Formula & System & Functional & Remark & Electron affinity (from the bulk band edge, mean of both faces) [eV] \\
\hline
a free-standing (-101) film of 8 cation layers cut from monoclinic (P21/c) HfO2 & with 1 × (O replaced by NH) on each face per 35 Å² cell & HSE06 on r2SCAN+rVV10 geometries & not checked against measurements; sensitive to the arrangement of H; the k-mesh can miss a band edge & 1.44 \\